Simulation summary

Task: estimate the r2SCAN result for LiPdBe intermetallic [P4/nmm, #129].
Answer: shear modulus 30 GPa and Young's modulus 75 GPa

Task: estimate the PBE result for Cd5I8Br2 [C2].
Answer: computed band gap 3.0 eV